Simulation summary

* CdAl2Te4 (space group P-42m, no. 111): revTPSS (remark: doubtful: it includes the strain energy of another functional's geometry) enthalpy of formation -0.40 eV per atom
* SrIrCuZn (space group R3m): r2SCAN enthalpy of formation -0.25 eV per atom
* ordered Cd0.5Zn0.5Rh (space group Fm-3m, no. 225): HSE06 enthalpy of formation -0.30 eV per atom
* NbTi3CN3 (space group P3m1, no. 156): PET-OMat-S (machine-learned potential) enthalpy of formation -1.10 eV per atom
* Ag2BiSbSe4 (space group P2/m, no. 10): rev-vdW-DF2 enthalpy of formation -0.22 eV per atom
* IrAg7 (space group Fm-3m, no. 225): r2SCAN enthalpy of formation 0.17 eV per atom
* Ti2SiN (space group P63/mmc, no. 194): r²SCAN+SOC enthalpy of formation -1.32 eV per atom
* Sc2RuAg2 (space group I4/mmm, no. 139): r²SCAN+SOC enthalpy of formation -0.47 eV per atom